{"formula": "monoclinic CuPuCl6 (copper plutonium chloride)", "sg": "C2/m, #12", "xc": "r2SCAN+U+rVV10", "magnitude of ms(Cu) with SOC [μ_B]": 0.58, "magnitude of ms(Pu) with SOC [μ_B]": 3.69, "total spin magnetic moment with spin-orbit coupling [μB per formula unit]": 2.86}
{"formula": "tetragonal HgCu2Ba4Tl2O10", "sg": "I4/mmm, #139", "xc": "DFT (r2SCAN)", "magnitude of ms(Cu) with SOC [μ_B]": 0.47}